First-principles data

crystal	space group	method	DOS near EF (about ±0.2 eV) [states/eV per atom]	average electron speed at the Fermi level [10⁵ m/s]
RhAg2Ga	P4/mmm	WC	0.237	6.351